Relaxed structures from a DFT study of Mo on Si's site at the Si core of the Frank partial of vacancy type in SiC (P63mc)

They can include metastable forms and reference structures, such as a clean host or a free molecule. Learned potentials proposed many of the starting structures, and made any amorphous part.

The defect in the perfect supercell (C384MoSi383, charge -1, net moment 3 μB), relaxed in r2SCAN:
768
Lattice="15.992 -20.1532 0 15.992 20.1532 0 0 0 12.3107" pbc="T T T"
Si 15.992 -20.128 0.002
Si 17.768 -17.627 0.001
C 17.769 -15.73 -0.001
Si 15.991 -15.112 -0.001
C 10.661 -13.226 0
C 15.992 -13.222 0
C 21.324 -13.223 -0.001
Si 14.215 -12.594 0
Si 19.546 -12.594 0
C 8.885 -10.703 0
C 14.215 -10.699 0
C 19.546 -10.699 0
Si 10.661 -10.077 0
Si 15.992 -10.076 0
Si 21.323 -10.077 0
C 10.662 -8.189 0
C 15.992 -8.188 0
C 21.323 -8.188 0
Si 7.108 -7.56 0
Si 12.438 -7.558 0
Si 17.769 -7.557 0
Si 23.1 -7.558 0
C 12.441 -5.663 0
C 17.769 -5.663 0
C 23.098 -5.664 0
Si 5.332 -5.045 0.004
Si 10.663 -5.04 0
Si 15.993 -5.04 0
Si 21.323 -5.04 0
Si 26.655 -5.04 -0.001
C 10.667 -3.152 0
C 15.993 -3.151 0
C 21.321 -3.151 0
C 26.648 -3.151 0
Si 8.889 -2.521 -0.001
Si 14.216 -2.52 0
Si 19.546 -2.52 0
Si 24.875 -2.521 0.001
C 3.559 -0.62 0
C 8.887 -0.625 0
C 14.216 -0.626 0
C 19.545 -0.626 0
C 24.875 -0.625 0
Si 5.331 0 0.001
Si 10.662 -0.002 0
Si 15.992 -0.002 0
Si 21.323 -0.002 0
Si 26.654 -0.002 0
C 5.335 1.892 0
C 10.663 1.886 0
C 15.993 1.886 0
C 21.323 1.886 0
C 26.653 1.888 0
Si 7.109 2.519 -0.001
Si 12.439 2.517 0
Si 17.769 2.517 0
Si 23.1 2.517 0
Si 28.432 2.52 0
C 7.11 4.415 0
C 12.439 4.411 0
C 17.769 4.41 0
C 23.1 4.412 0
C 28.43 4.417 -0.001
Si 5.333 5.041 0
Si 10.662 5.035 0
Si 15.992 5.035 0
Si 21.323 5.036 0
Si 26.654 5.037 0
C 10.661 6.923 0
C 15.992 6.921 0
C 21.323 6.923 0
Si 8.885 7.556 0
Si 14.215 7.554 0
Si 19.546 7.555 0
Si 24.876 7.556 0
C 14.215 9.446 0
C 19.547 9.446 0
C 8.884 9.451 0
Si 10.662 10.074 0
Si 15.992 10.073 0
C 10.66 11.962 0
Si 12.44 12.593 0.001
C 12.436 14.488 0
Si 15.997 15.11 0.009
Si 15.105 -17.627 1.539
C 15.102 -15.73 1.539
Si 13.327 -15.113 1.539
Si 18.659 -15.112 1.539
C 13.326 -13.223 1.539
C 18.658 -13.222 1.539
Si 11.549 -12.595 1.539
Si 16.881 -12.594 1.539
C 11.55 -10.7 1.539
C 16.881 -10.698 1.539
C 22.211 -10.7 1.539
Si 7.996 -10.079 1.539
Si 13.326 -10.077 1.539
Si 18.658 -10.077 1.539
C 7.998 -8.192 1.539
C 13.327 -8.188 1.539
C 18.657 -8.188 1.539
C 23.988 -8.189 1.539
Si 9.773 -7.558 1.539
Si 15.104 -7.557 1.539
Si 20.435 -7.558 1.539
Si 25.766 -7.558 1.539
C 9.777 -5.665 1.539
C 15.105 -5.663 1.539
C 20.434 -5.663 1.539
C 25.764 -5.664 1.539
Si 7.998 -5.042 1.539
Si 13.328 -5.04 1.539
Si 18.658 -5.04 1.539
Si 23.989 -5.04 1.539
C 2.834 -3.204 1.539
C 8.006 -3.152 1.539
C 13.329 -3.151 1.539
C 18.657 -3.151 1.539
C 23.985 -3.151 1.539
C 29.317 -3.148 1.539
Si 6.227 -2.522 1.539
Si 11.552 -2.521 1.539
Si 16.881 -2.52 1.539
Si 22.211 -2.521 1.539
Si 27.542 -2.52 1.539
C 6.223 -0.625 1.539
C 11.552 -0.626 1.539
C 16.881 -0.626 1.539
C 22.21 -0.626 1.539
C 27.54 -0.623 1.539
C 0.888 -0.456 1.539
Si 2.664 0.024 1.539
Si 7.996 -0.002 1.539
Si 13.327 -0.002 1.539
Si 18.657 -0.002 1.539
Si 23.988 -0.002 1.539
Si 29.323 -0.001 1.539
C 2.683 1.917 1.539
C 7.998 1.888 1.539
C 13.328 1.886 1.539
C 18.658 1.886 1.539
C 23.988 1.887 1.539
C 29.318 1.892 1.539
Si 4.449 2.531 1.539
Si 9.773 2.517 1.539
Si 15.104 2.517 1.539
Si 20.435 2.517 1.539
Si 25.766 2.518 1.539
C 4.449 4.426 1.539
C 9.774 4.412 1.539
C 15.104 4.41 1.539
C 20.434 4.411 1.539
C 25.765 4.414 1.539
Si 7.997 5.037 1.539
Si 13.327 5.035 1.539
Si 18.658 5.035 1.539
Si 23.989 5.036 1.539
C 7.997 6.926 1.539
C 13.326 6.922 1.539
C 18.658 6.922 1.539
C 23.988 6.924 1.539
Si 6.22 7.558 1.539
Si 11.549 7.554 1.539
Si 16.881 7.555 1.539
Si 22.211 7.555 1.539
C 11.548 9.447 1.539
C 16.881 9.446 1.539
C 22.212 9.448 1.539
Si 7.997 10.076 1.539
Si 13.326 10.071 1.539
Si 18.658 10.074 1.539
C 13.324 11.955 1.539
C 18.66 11.957 1.539
Si 15.101 12.592 1.539
Si 20.441 12.588 1.539
C 15.092 14.475 1.539
C 20.448 14.465 1.539
Si 13.331 15.113 1.539
Si 18.647 15.11 1.539
Mo 16.884 17.588 1.539
Si 15.992 -20.128 3.076
C 15.983 -18.235 3.093
Si 17.768 -17.627 3.077
C 17.769 -15.73 3.079
Si 15.991 -15.112 3.079
C 10.661 -13.226 3.078
C 15.992 -13.222 3.078
C 21.324 -13.223 3.079
Si 14.215 -12.594 3.078
Si 19.546 -12.594 3.078
C 8.885 -10.703 3.078
C 14.215 -10.699 3.078
C 19.546 -10.699 3.078
Si 10.661 -10.077 3.078
Si 15.992 -10.076 3.078
Si 21.323 -10.077 3.078
C 10.662 -8.189 3.078
C 15.992 -8.188 3.078
C 21.323 -8.188 3.078
Si 7.108 -7.56 3.078
Si 12.438 -7.558 3.078
Si 17.769 -7.557 3.078
Si 23.1 -7.558 3.078
C 7.114 -5.667 3.079
C 12.441 -5.663 3.078
C 17.769 -5.663 3.078
C 23.098 -5.664 3.078
Si 5.332 -5.045 3.074
Si 10.663 -5.04 3.078
Si 15.993 -5.04 3.078
Si 21.323 -5.04 3.078
Si 26.655 -5.04 3.079
C 5.364 -3.155 3.091
C 10.667 -3.152 3.078
C 15.993 -3.151 3.078
C 21.321 -3.151 3.078
C 26.648 -3.151 3.078
Si 3.591 -2.519 3.084
Si 8.889 -2.521 3.079
Si 14.216 -2.52 3.078
Si 19.546 -2.52 3.078
Si 24.875 -2.521 3.077
C 3.559 -0.62 3.078
C 8.887 -0.625 3.078
C 14.216 -0.626 3.078
C 19.545 -0.626 3.078
C 24.874 -0.625 3.078
C 30.204 -0.619 3.081
Si 5.331 0 3.077
Si 10.662 -0.002 3.078
Si 15.992 -0.002 3.078
Si 21.323 -0.002 3.078
Si 26.654 -0.002 3.078
C 5.335 1.892 3.078
C 10.663 1.886 3.078
C 15.993 1.886 3.078
C 21.323 1.886 3.078
C 26.653 1.888 3.078
Si 7.109 2.519 3.079
Si 12.439 2.517 3.078
Si 17.769 2.517 3.078
Si 23.1 2.517 3.078
Si 28.432 2.52 3.078
C 7.11 4.415 3.078
C 12.439 4.411 3.078
C 17.769 4.41 3.078
C 23.1 4.412 3.078
C 28.43 4.417 3.079
Si 5.333 5.041 3.078
Si 10.662 5.035 3.078
Si 15.992 5.035 3.078
Si 21.323 5.036 3.078
Si 26.654 5.037 3.078
C 10.661 6.923 3.078
C 15.992 6.921 3.078
C 21.323 6.923 3.078
Si 8.885 7.556 3.078
Si 14.215 7.554 3.078
Si 19.546 7.555 3.078
Si 24.876 7.556 3.078
C 14.215 9.446 3.078
C 19.547 9.446 3.078
C 8.884 9.451 3.078
Si 10.662 10.074 3.078
Si 15.993 10.074 3.078
Si 21.323 10.072 3.079
C 10.66 11.962 3.078
C 15.991 11.957 3.079
C 21.326 11.956 3.081
Si 12.44 12.593 3.077
Si 17.771 12.592 3.08
C 12.436 14.488 3.078
C 17.774 14.476 3.086
Si 15.997 15.11 3.068
Si 14.191 17.635 3.105
C 15.909 16.951 3.216
Si 15.1 -17.621 4.622
C 15.1 -15.727 4.622
Si 13.325 -15.111 4.618
Si 18.657 -15.113 4.617
C 13.325 -13.222 4.617
C 18.658 -13.223 4.617
Si 11.549 -12.595 4.617
Si 16.881 -12.594 4.617
C 11.55 -10.7 4.617
C 16.881 -10.698 4.617
C 22.211 -10.7 4.617
Si 7.996 -10.079 4.617
Si 13.326 -10.077 4.617
Si 18.658 -10.076 4.617
C 7.998 -8.191 4.617
C 13.327 -8.188 4.617
C 18.657 -8.188 4.617
C 23.987 -8.19 4.617
Si 9.773 -7.558 4.617
Si 15.104 -7.557 4.617
Si 20.434 -7.558 4.617
Si 25.766 -7.559 4.617
C 9.777 -5.664 4.617
C 15.105 -5.663 4.617
C 20.434 -5.663 4.616
C 25.762 -5.665 4.617
Si 7.999 -5.04 4.617
Si 13.328 -5.04 4.617
Si 18.658 -5.04 4.616
Si 23.988 -5.04 4.617
C 8.009 -3.152 4.622
C 13.33 -3.151 4.617
C 18.657 -3.151 4.616
C 23.984 -3.151 4.616
C 29.289 -3.155 4.634
C 2.666 -3.148 4.614
Si 6.233 -2.522 4.622
Si 11.552 -2.521 4.617
Si 16.881 -2.52 4.616
Si 22.21 -2.521 4.616
Si 27.529 -2.522 4.624
C 0.887 -0.619 4.618
C 6.224 -0.625 4.618
C 11.552 -0.626 4.617
C 16.881 -0.626 4.616
C 22.21 -0.626 4.617
C 27.537 -0.625 4.618
Si 2.663 -0.001 4.613
Si 7.997 -0.002 4.617
Si 13.327 -0.002 4.617
Si 18.657 -0.002 4.616
Si 23.988 -0.002 4.617
Si 29.319 0 4.617
C 2.665 1.892 4.616
C 7.999 1.888 4.617
C 13.328 1.886 4.617
C 18.657 1.886 4.617
C 23.987 1.887 4.617
C 29.316 1.892 4.619
Si 4.441 2.52 4.616
Si 9.774 2.518 4.617
Si 15.104 2.517 4.617
Si 20.435 2.517 4.616
Si 25.765 2.518 4.617
C 4.443 4.417 4.616
C 9.774 4.412 4.617
C 15.104 4.41 4.617
C 20.434 4.411 4.617
C 25.764 4.413 4.617
Si 7.997 5.037 4.617
Si 13.327 5.035 4.617
Si 18.658 5.035 4.617
Si 23.988 5.036 4.617
C 7.997 6.926 4.617
C 13.326 6.922 4.617
C 18.658 6.922 4.617
C 23.988 6.924 4.617
Si 6.22 7.558 4.617
Si 11.55 7.554 4.617
Si 16.881 7.554 4.617
Si 22.212 7.555 4.617
C 11.548 9.447 4.617
C 16.881 9.445 4.617
C 22.213 9.448 4.618
Si 7.997 10.075 4.617
Si 13.326 10.071 4.616
Si 18.658 10.072 4.617
C 13.322 11.955 4.617
C 18.659 11.955 4.619
Si 15.101 12.588 4.621
Si 20.433 12.594 4.616
C 15.096 14.464 4.625
C 20.436 14.488 4.616
Si 13.329 15.107 4.619
Si 18.654 15.113 4.612
Si 16.867 17.635 4.645
C 15.99 -18.26 6.157
Si 17.768 -17.633 6.155
C 17.768 -15.736 6.156
Si 15.991 -15.111 6.157
C 10.661 -13.226 6.156
C 15.993 -13.222 6.156
C 21.323 -13.226 6.156
Si 14.215 -12.594 6.156
Si 19.546 -12.595 6.156
C 8.885 -10.702 6.156
C 14.215 -10.699 6.155
C 19.546 -10.699 6.156
Si 10.661 -10.077 6.156
Si 15.992 -10.076 6.155
Si 21.323 -10.077 6.156
C 10.663 -8.189 6.156
C 15.992 -8.188 6.155
C 21.322 -8.188 6.155
Si 7.107 -7.558 6.155
Si 12.439 -7.558 6.156
Si 17.769 -7.557 6.155
Si 23.1 -7.558 6.155
C 7.11 -5.664 6.156
C 12.441 -5.663 6.156
C 17.769 -5.663 6.155
C 23.097 -5.664 6.155
Si 5.33 -5.039 6.154
Si 10.663 -5.04 6.156
Si 15.993 -5.04 6.155
Si 21.322 -5.04 6.155
Si 26.651 -5.041 6.156
C 5.335 -3.15 6.156
C 10.668 -3.151 6.157
C 15.993 -3.151 6.155
C 21.32 -3.151 6.155
C 26.639 -3.152 6.16
Si 3.554 -2.52 6.154
Si 8.891 -2.521 6.158
Si 14.217 -2.52 6.155
Si 19.545 -2.52 6.155
Si 24.87 -2.521 6.158
C 3.555 -0.623 6.155
C 8.888 -0.625 6.156
C 14.217 -0.626 6.155
C 19.545 -0.626 6.155
C 24.873 -0.625 6.156
C 30.205 -0.624 6.156
Si 0 0.001 6.154
Si 5.33 -0.002 6.155
Si 10.663 -0.002 6.156
Si 15.993 -0.002 6.155
Si 21.322 -0.002 6.155
Si 26.652 -0.002 6.156
C 5.331 1.889 6.155
C 10.663 1.887 6.156
C 15.993 1.886 6.155
C 21.322 1.886 6.155
C 26.651 1.888 6.156
Si 7.107 2.518 6.155
Si 12.439 2.517 6.156
Si 17.769 2.517 6.155
Si 23.1 2.518 6.155
Si 28.429 2.52 6.156
C 7.108 4.414 6.155
C 12.439 4.411 6.156
C 17.769 4.41 6.155
C 23.099 4.412 6.155
C 28.428 4.416 6.156
Si 5.33 5.037 6.155
Si 10.662 5.036 6.156
Si 15.992 5.035 6.155
Si 21.323 5.035 6.155
Si 26.653 5.037 6.156
C 10.661 6.923 6.156
C 15.992 6.921 6.155
C 21.323 6.923 6.156
Si 8.885 7.556 6.156
Si 14.216 7.554 6.155
Si 19.546 7.554 6.156
Si 24.876 7.557 6.156
C 14.215 9.446 6.155
C 19.547 9.447 6.156
C 8.884 9.45 6.156
Si 10.661 10.074 6.155
Si 15.994 10.071 6.156
Si 21.323 10.075 6.156
C 10.659 11.961 6.156
C 15.993 11.954 6.158
C 21.324 11.962 6.156
Si 12.438 12.592 6.156
Si 17.769 12.594 6.154
C 12.432 14.485 6.157
C 17.768 14.488 6.155
Si 15.987 15.107 6.153
C 15.987 16.998 6.177
Si 14.211 17.63 6.158
Si 15.103 -17.632 7.694
C 15.102 -15.735 7.694
Si 13.326 -15.114 7.694
Si 18.657 -15.115 7.694
C 13.327 -13.225 7.694
C 18.658 -13.224 7.694
Si 11.55 -12.596 7.694
Si 16.882 -12.593 7.694
C 11.55 -10.701 7.694
C 16.881 -10.698 7.694
C 22.211 -10.701 7.694
Si 7.996 -10.078 7.694
Si 13.327 -10.077 7.694
Si 18.658 -10.076 7.694
C 7.997 -8.19 7.694
C 13.328 -8.188 7.694
C 18.657 -8.188 7.694
C 23.986 -8.19 7.694
Si 9.773 -7.558 7.694
Si 15.104 -7.557 7.694
Si 20.434 -7.558 7.694
Si 25.764 -7.559 7.694
C 9.775 -5.663 7.694
C 15.105 -5.663 7.694
C 20.434 -5.663 7.694
C 25.76 -5.666 7.694
Si 7.997 -5.04 7.694
Si 13.329 -5.04 7.694
Si 18.658 -5.04 7.694
Si 23.986 -5.04 7.694
C 8.001 -3.151 7.694
C 13.331 -3.151 7.694
C 18.657 -3.151 7.694
C 23.979 -3.152 7.694
C 29.31 -3.154 7.694
C 2.667 -3.15 7.694
Si 6.22 -2.52 7.694
Si 11.554 -2.521 7.694
Si 16.881 -2.52 7.694
Si 22.207 -2.521 7.694
Si 27.536 -2.522 7.694
C 0.888 -0.624 7.694
C 6.222 -0.624 7.694
C 11.553 -0.626 7.694
C 16.881 -0.626 7.694
C 22.208 -0.626 7.694
C 27.539 -0.625 7.694
Si 2.665 -0.002 7.694
Si 7.997 -0.002 7.694
Si 13.328 -0.002 7.694
Si 18.657 -0.002 7.694
Si 23.986 -0.002 7.694
Si 29.319 -0.002 7.694
C 2.665 1.89 7.694
C 7.997 1.887 7.694
C 13.328 1.886 7.694
C 18.657 1.886 7.694
C 23.986 1.887 7.694
C 29.317 1.89 7.694
Si 4.441 2.518 7.694
Si 9.773 2.517 7.694
Si 15.104 2.517 7.694
Si 20.435 2.517 7.694
Si 25.764 2.518 7.694
C 4.442 4.415 7.694
C 9.773 4.412 7.694
C 15.104 4.41 7.694
C 20.434 4.411 7.694
C 25.763 4.414 7.694
Si 7.996 5.036 7.694
Si 13.327 5.035 7.694
Si 18.658 5.035 7.694
Si 23.988 5.036 7.694
C 7.996 6.925 7.694
C 13.327 6.922 7.694
C 18.658 6.921 7.694
C 23.988 6.925 7.694
Si 6.219 7.557 7.694
Si 11.55 7.555 7.694
Si 16.881 7.553 7.694
Si 22.211 7.556 7.694
C 11.549 9.448 7.694
C 16.882 9.444 7.694
C 22.212 9.45 7.694
Si 7.996 10.075 7.694
Si 13.328 10.073 7.694
Si 18.658 10.074 7.694
C 13.325 11.958 7.694
C 18.658 11.961 7.694
Si 15.104 12.591 7.694
Si 20.434 12.595 7.694
C 15.1 14.483 7.694
C 20.435 14.49 7.694
Si 13.325 15.109 7.694
Si 18.653 15.114 7.694
Si 16.877 17.63 7.694
C 15.99 -18.26 9.232
Si 17.768 -17.633 9.234
C 17.768 -15.736 9.233
Si 15.991 -15.111 9.232
C 10.661 -13.226 9.233
C 15.993 -13.222 9.232
C 21.323 -13.226 9.233
Si 14.215 -12.594 9.233
Si 19.546 -12.595 9.233
C 8.885 -10.702 9.233
C 14.215 -10.699 9.233
C 19.546 -10.699 9.233
Si 10.661 -10.077 9.233
Si 15.992 -10.076 9.233
Si 21.323 -10.077 9.233
C 10.663 -8.189 9.233
C 15.992 -8.187 9.233
C 21.322 -8.188 9.233
Si 7.107 -7.558 9.233
Si 12.439 -7.558 9.233
Si 17.769 -7.557 9.233
Si 23.1 -7.558 9.233
C 7.11 -5.664 9.233
C 12.441 -5.663 9.233
C 17.769 -5.663 9.233
C 23.097 -5.664 9.233
Si 5.33 -5.039 9.235
Si 10.663 -5.04 9.233
Si 15.993 -5.04 9.233
Si 21.322 -5.04 9.233
Si 26.651 -5.041 9.232
C 5.335 -3.15 9.232
C 10.668 -3.151 9.232
C 15.993 -3.151 9.233
C 21.32 -3.151 9.234
C 26.639 -3.152 9.229
Si 3.554 -2.52 9.234
Si 8.891 -2.521 9.231
Si 14.217 -2.52 9.233
Si 19.545 -2.52 9.233
Si 24.87 -2.521 9.231
C 3.555 -0.623 9.233
C 8.888 -0.625 9.232
C 14.217 -0.626 9.233
C 19.545 -0.626 9.233
C 24.873 -0.625 9.232
C 30.205 -0.624 9.232
Si 0 0.001 9.234
Si 5.33 -0.002 9.234
Si 10.663 -0.002 9.233
Si 15.993 -0.002 9.233
Si 21.322 -0.002 9.233
Si 26.652 -0.002 9.233
C 5.331 1.889 9.233
C 10.663 1.887 9.233
C 15.993 1.886 9.233
C 21.322 1.886 9.233
C 26.651 1.888 9.232
Si 7.107 2.518 9.233
Si 12.439 2.517 9.233
Si 17.769 2.517 9.233
Si 23.1 2.517 9.233
Si 28.429 2.52 9.233
C 7.108 4.414 9.233
C 12.439 4.411 9.233
C 17.769 4.41 9.233
C 23.099 4.412 9.233
C 28.428 4.416 9.232
Si 5.33 5.037 9.233
Si 10.662 5.036 9.233
Si 15.992 5.035 9.233
Si 21.323 5.035 9.233
Si 26.653 5.037 9.233
C 10.661 6.923 9.233
C 15.992 6.921 9.233
C 21.323 6.923 9.233
Si 8.885 7.556 9.233
Si 14.215 7.554 9.233
Si 19.546 7.554 9.233
Si 24.876 7.557 9.233
C 14.215 9.446 9.233
C 19.547 9.447 9.232
C 8.884 9.45 9.233
Si 10.661 10.074 9.233
Si 15.994 10.071 9.232
Si 21.323 10.075 9.233
C 10.659 11.961 9.233
C 15.993 11.954 9.231
C 21.324 11.962 9.233
Si 12.438 12.592 9.233
Si 17.769 12.594 9.234
C 12.432 14.485 9.231
C 17.768 14.488 9.233
Si 15.987 15.107 9.236
C 15.987 16.998 9.211
Si 14.211 17.63 9.231
Si 16.868 17.635 10.743
Si 15.1 -17.621 10.767
C 15.1 -15.727 10.767
Si 13.325 -15.112 10.77
Si 18.657 -15.113 10.772
C 13.325 -13.222 10.772
C 18.658 -13.223 10.771
Si 11.549 -12.595 10.772
Si 16.881 -12.594 10.772
C 11.55 -10.7 10.772
C 16.881 -10.698 10.772
C 22.211 -10.7 10.771
Si 7.996 -10.079 10.771
Si 13.326 -10.077 10.772
Si 18.658 -10.076 10.772
C 7.998 -8.191 10.771
C 13.327 -8.188 10.772
C 18.657 -8.188 10.772
C 23.987 -8.19 10.772
Si 9.773 -7.558 10.771
Si 15.104 -7.557 10.772
Si 20.434 -7.558 10.772
Si 25.766 -7.559 10.772
C 9.777 -5.664 10.771
C 15.105 -5.663 10.772
C 20.434 -5.663 10.772
C 25.762 -5.665 10.772
Si 7.999 -5.04 10.772
Si 13.328 -5.04 10.772
Si 18.658 -5.04 10.772
Si 23.988 -5.04 10.772
C 8.009 -3.152 10.767
C 13.33 -3.151 10.772
C 18.657 -3.151 10.772
C 23.984 -3.151 10.772
C 29.289 -3.155 10.755
C 2.666 -3.148 10.774
Si 6.233 -2.522 10.766
Si 11.552 -2.521 10.771
Si 16.881 -2.52 10.772
Si 22.21 -2.521 10.772
Si 27.529 -2.522 10.764
C 0.887 -0.619 10.77
C 6.224 -0.625 10.771
C 11.552 -0.626 10.772
C 16.881 -0.626 10.772
C 22.21 -0.626 10.772
C 27.538 -0.625 10.77
Si 2.663 -0.001 10.775
Si 7.997 -0.002 10.771
Si 13.327 -0.002 10.772
Si 18.657 -0.002 10.772
Si 23.988 -0.002 10.772
Si 29.319 0 10.772
C 2.665 1.892 10.772
C 7.999 1.888 10.771
C 13.328 1.886 10.772
C 18.657 1.886 10.772
C 23.987 1.887 10.772
C 29.316 1.892 10.769
Si 4.441 2.519 10.773
Si 9.774 2.518 10.772
Si 15.104 2.517 10.772
Si 20.435 2.517 10.772
Si 25.765 2.518 10.772
C 4.443 4.417 10.772
C 9.774 4.412 10.772
C 15.104 4.41 10.772
C 20.434 4.411 10.772
C 25.764 4.413 10.772
Si 7.997 5.037 10.772
Si 13.327 5.035 10.772
Si 18.658 5.035 10.772
Si 23.988 5.036 10.772
C 7.997 6.926 10.772
C 13.326 6.922 10.772
C 18.658 6.922 10.772
C 23.988 6.924 10.772
Si 6.22 7.558 10.771
Si 11.55 7.554 10.772
Si 16.881 7.554 10.772
Si 22.212 7.555 10.771
C 11.548 9.447 10.772
C 16.881 9.446 10.772
C 22.213 9.448 10.771
Si 7.997 10.075 10.772
Si 13.326 10.071 10.772
Si 18.658 10.072 10.771
C 13.322 11.954 10.771
C 18.659 11.955 10.77
Si 15.101 12.588 10.767
Si 20.433 12.594 10.773
C 15.096 14.464 10.764
C 20.436 14.488 10.772
Si 13.329 15.107 10.77
Si 18.654 15.113 10.776
C 15.909 16.95 12.172
C 15.983 -18.235 12.296
C 7.114 -5.667 12.309
C 5.364 -3.155 12.298
Si 3.591 -2.519 12.305
C 30.204 -0.62 12.308
Si 21.323 10.072 12.309
C 15.991 11.957 12.309
C 21.326 11.956 12.308
Si 17.771 12.592 12.308
C 17.774 14.476 12.302
Si 14.191 17.635 12.284
